First-principles data

formula, case, functional, remark, result
bare AlN(10-10), "surface Al atom (bonded to 3 N, and to Cl of the adsorbate; level with the adsorbate-free surface's top heavy atom; Al-N 1.84 to 1.91 Å, Al-adsorbate Cl 2.29 Å; one of 2 alike) beside intact adsorbed HfCl4, coverage 1.08 per nm²", r²SCAN ΔSCF on r²SCAN+rVV10 geometries, "its lab check passed, but had no case like this", core-level Al 2p3/2 binding-energy shift (relative to the substrate's own line) 1.25 eV; initial-state part of the Al 2p3/2 shift (relative to the substrate's own line) 1.17 eV; final-state (screening) part of the Al 2p3/2 shift (relative to the substrate's own line) 0.08 eV
shorted MIM capacitor with a wurtzite Al0.67Sc0.33N(0001) dielectric and Pt(111) electrodes, "8 cation planes thick, ordered alloy with zigzag chains of the rarer cation, fcc Pt strained to fit the film, abrupt single-domain model, with 1/3 N added for each outermost cation at its top interface, polarized away from the top interface", PBEsol on r²SCAN+rVV10 geometries, the same calculation in HSE06 missed its lab check, electron barrier (interface that the polarization points away from) 1.90 eV; electron barrier (interface that the polarization points toward) 1.80 eV; hole barrier (interface that the polarization points away from) 0.90 eV; hole barrier (interface that the polarization points toward) 1.00 eV
"I/NiSi(010) (atomic adlayer, Ni/Si-terminated surface, b < a < c)", 1.16 nm² surface supercell, r²SCAN+rVV10//rev-vdW-DF2, not checked against measurements, "mean formation energy per adsorbate (6.1 per nm², against I2(g)) -1.68 eV; mean formation energy per adsorbate (6.9 per nm², against I2(g)) -1.54 eV; mean formation energy per adsorbate (7.8 per nm², against I2(g)) -1.47 eV"
amorphous oxide of In and Ga in the atomic ratio 3:1, "In atom (bonded to 5 O; to 6 O without the defect; 2.59 Å from the defect) at an O vacancy holding one H (charge -1; as H on metal; the missing O was bonded to 3 In and 1 Ga; nearest metals Ga at 1.3 Å, In at 1.7 Å, In at 2.6 Å, In at 2.6 Å and In at 3.7 Å)", r²SCAN, "such values missed their lab check, which had only other elements; a learned potential made the glass; metals trap two of the electrons, and in HSE06 such forms are almost never as stable as charge +1", quadrupole coupling C_Q of ¹¹⁵In -149 MHz; field-gradient asymmetry η 0.85